Calculated properties

LaYRu$_{2}$Ga$_{2}$ (#164), neutral ruthenium vacancy defect, Ru-rich chemical potentials
functional: r2SCAN
remark: Another defect let the crystal relax to a form that is 5 meV per atom lower, so the crystal may be unstable, though in a metal so small a gain may come from the sampling of k-points
ΔE$_{f}$: 0.5 eV

TaNb$_{15}$ (#65), neutral tantalum vacancy defect, Ta-rich chemical potentials
functional: r2SCAN
ΔE$_{f}$: 2.7 eV

GdFeO3-type YTiO$_{3}$, neutral titanium vacancy defect, Ti-rich chemical potentials
functional: r2SCAN+U
ΔE$_{f}$: 2.5 eV

TiAl2 (I41/amd), neutral Al vacancy, site 8e at 0 0.25 0.12, Al-rich
functional: r2SCAN
ΔE$_{f}$: 2.0 eV

C$_{14}$H$_{12}$InN$_{5}$O$_{8}$ (#41), neutral nitrogen vacancy defect, Wyck. 8b, frac. coords. 0.18 0.04 0.19, N-rich environment
functional: r2SCAN+rVV10
ΔE$_{f}$: 0.9 eV

La$_{3}$TiSb$_{5}$ (#193), neutral lanthanum vacancy defect, La-rich chemical potentials
functional: r2SCAN+rVV10
ΔE$_{f}$: 4.3 eV

CoRu3 (P-6m2), neutral Ru vacancy, site 2h at 1/3 2/3 0.25, Ru-rich
functional: r2SCAN
ΔE$_{f}$: 2.4 eV

SrCuP2O7 (P21/c), neutral Sr vacancy, Sr-rich
functional: r2SCAN
ΔE$_{f}$: 11.2 eV